DFT results

According to PET-MAD-S 1.6 (machine-learned potential), tetragonal Nb2Pt (space group #140) has a Voigt–Reuss–Hill shear modulus of 73.34 GPa, an E_VRH of 198.1 GPa, a C11 of 322.3 GPa, a C12 of 159.3 GPa, a C13 of 154.1 GPa and a C33 of 415.1 GPa.
According to MACE-MPA-0 (machine-learned potential), orthorhombic Ta2HfAl9 (space group #69) has a Voigt–Reuss–Hill shear modulus of 105.1 GPa, an E_VRH of 254.5 GPa, a ν (Hill average) of 0.211, a longitudinal acoustic velocity (polycrystalline average) of 6.456 km/s, a v_t (polycrystal) of 3.908 km/s and a Debye temperature from elastic constants of 513.0 K.
According to r²SCAN, orthorhombic InB3P2As2 (space group #38) has a Voigt–Reuss–Hill shear modulus of 64.50 GPa, an E_VRH of 160.8 GPa, a ν (Hill average) of 0.246, an empirical Vickers hardness estimate of 9.739 GPa, a longitudinal acoustic velocity (polycrystalline average) of 6.451 km/s and a v_t (polycrystal) of 3.743 km/s.
According to MACE-MPA-0 (machine-learned potential), trigonal ScMn3Pb2 (space group #164) (remark: not the ground state) has a Voigt–Reuss–Hill shear modulus of 31.12 GPa, an E_VRH of 80.52 GPa, a highest phonon frequency at q = 0 for the cell used in the calculation of 187.0 cm-1, a ν (Hill average) of 0.294, a longitudinal acoustic velocity (polycrystalline average) of 3.479 km/s and a v_t (polycrystal) of 1.880 km/s.